compound	symmetry	theory	result
Hg2NiPoO6	R-3, rhombohedral	HSE06	calculated bandgap energy 0.4 eV
Mn4Ni2GeSi	P-4m2, tetragonal	r2SCAN	real part of the relative permittivity at 633 nm 2.4; ε2 at 633 nm 22
Ba6IrCu2	Pnnm, orthorhombic	r2SCAN	DOS(EF) 0.54 per eV per atom
Ca2PoF2	I4/mmm, tetragonal	r2SCAN	average net Bader charge per Ca atom 1.58 e; average net Bader charge per Po atom -1.42 e; average net Bader charge per F atom -0.88 e
KCdSbCl6	P312, trigonal	r2SCAN+rVV10 shifted to the HSE06 gap	energy at which direct absorption first reaches 1 per micrometre 4.28 eV; calculated onset energy in excess of the band gap Eg 0.00 eV; energy at which direct absorption first reaches 10 per micrometre 4.37 eV; α at 589 nm (direct transitions only) 0.00 per μm; maximum theoretical PV efficiency for a 0.5-micrometer-thick absorber (direct absorption only) 0.0 %
Mn2Ga	Pnma, orthorhombic	r2SCAN	elastic stiffness constant C11 140 GPa; elastic stiffness constant C12 42.6 GPa; elastic stiffness constant C13 23.3 GPa; elastic stiffness constant C22 125 GPa; elastic stiffness constant C23 62.5 GPa; elastic stiffness constant C33 174 GPa
C4H13N3NiO6V2	P-1	r2SCAN+rVV10	onset of opposite-spin states below the top of the valence band 0.52 eV; E_CBM(opposite spin) − E_CBM 0.02 eV
Ti9NbAl2	P4/mmm, tetragonal	r2SCAN	n(Ti 3d) per atom summed over filled states 2.9; occupied Ti 3d band centre relative to EF -1.28 eV; n(Nb 4d) per atom summed over filled states 4.5; occupied Nb 4d band centre relative to EF -1.74 eV; n(Al 3p) per atom summed over filled states 2.7; occupied Al 3p band centre relative to EF -2.46 eV